First-principles data

Task: estimate the r2SCAN result for Ir2AgCuAl12 (space group #156) (at 10 GPa).
Answer: N(E) within ~0.4 eV of E_F 0.304 states/eV per atom

Task: estimate the GFN1-xTB (tight binding) result for B4N3P (space group #25).
Answer: lowest q = 0 optical phonon frequency ν_opt (minus sign if imaginary) -309.7 cm⁻¹

Q: What does PET-MAD-S 1.6 (machine-learned potential) give for SnZrO3 (space group #221) (at 5 GPa)?
A: The lowest q = 0 optical phonon frequency ν_opt (minus sign if imaginary) is -202.5 cm⁻¹.

Q: What does PBE give for Pb2ScTe3F (space group I4mm) (at 3 GPa)?
A: The computed band gap E_g is 0.45 eV.

Task: estimate the r2SCAN result for Ta4VC5 (space group #12).
Answer: computed band gap E_g 0.00 eV

Q: What does LDA give for SnHfO3 (space group #148) (+3% biaxial strain in the (0001) plane, other dimensions held)?
A: The conduction-band effective mass is 0.91 m_0.

Task: estimate the HSEsol result for MnMoN2 (space group P-6m2) (at 9 GPa).
Answer: computed band gap E_g 0.00 eV

Task: estimate the PBE result for Al2AsSb (space group C222) (-1.5% uniaxial strain along [100]).
Answer: V/N 26.7 Å³ per atom

Q: What does PBE+U give for Cu2NiCrF7 (space group #74)?
A: The largest on-site spin moment is 2.970 μ_B.

Task: estimate the r2SCAN result for GaAlO3 (space group #148) (remark: doubtful: it includes the strain energy of another functional's geometry).
Answer: heat of formation -2.73 eV atom⁻¹

Task: estimate the PBEsol result for ThRu2Ge2 (space group #139).
Answer: N(E) within ~0.2 eV of E_F 0.493 states/eV per atom, Hill-averaged shear modulus G_H 75.80 GPa, VRH Young's modulus 197.8 GPa, elastic stiffness constant C11 250.8 GPa, elastic stiffness constant C12 149.4 GPa and elastic stiffness constant C13 114.4 GPa

Task: estimate the TPSS result for TaCrP8 (space group #5).
Answer: N(E) within ~0.2 eV of E_F 0.251 states/eV per atom